Computed values

Rh(EtCp)(chd) adsorbed on Rh(211) precovered with 7.3 CO per nm², 1.78 nm² cell, chd: 1,3-cyclohexadiene
functional: rev-vdW-DF2
remark: this method missed its lab check on clean surfaces; an adsorbate's ring lies on the surface, and has nearly left its metal; it binds differently on the clean surface
adsorption energy relative to that on the clean surface (positive = destabilized): 0.92 eV

MoO2(acac)2 adsorbed on Mo(321) precovered with 16.2 B per nm², 1.67 nm² cell, acac: acetylacetonate
functional: r2SCAN+rVV10//rev-vdW-DF2
remark: the same calculation in rev-vdW-DF2 missed its lab check on clean surfaces; an adsorbed state may be short-lived; the clean surface was searched harder than the layer; it binds differently on the clean surface
adsorption energy relative to that on the clean surface (positive = destabilized): 3.16 eV

adsorbed Ir(C2H4)2(acac) on iridium (111) carrying 5.6 CO/nm², 1.61 nm² cell, acac: acetylacetonate
functional: r2SCAN+rVV10//rev-vdW-DF2
remark: the same calculation in rev-vdW-DF2 missed its lab check on clean surfaces; it may split as it lands; it binds differently on the clean surface
adsorption energy relative to that on the clean surface (positive = destabilized): 0.80 eV

Ru(hfac)2(CO)2 adsorbed on Ru(0001) precovered with 13.2 Al per nm², 1.59 nm² cell, hfac: hexafluoroacetylacetonate
functional: RPBE//rev-vdW-DF2
remark: the same calculation in rev-vdW-DF2 missed its lab check on clean surfaces; the surface itself rearranges; an adsorbed state may be short-lived; the search may have missed a lower arrangement of the layer; the clean surface was searched harder than the layer
adsorption energy relative to that on the clean surface (positive = destabilized): -0.94 eV

TaI5 on the Si-terminated (10-12) surface of TaSi2 precovered with 7.9 Cl/nm², slab cell with a surface area of 1.53 nm²
functional: r2SCAN+rVV10//rev-vdW-DF2
remark: the same calculation in rev-vdW-DF2 missed its lab check on clean surfaces; the surface itself rearranges; the layer rearranges into a lower form than its reference; an adsorbed state may be short-lived; may include a further rebuilding of the surface; the clean surface was searched harder than the layer; it binds differently on the clean surface
adsorption energy relative to that on the clean surface (positive = destabilized): 2.26 eV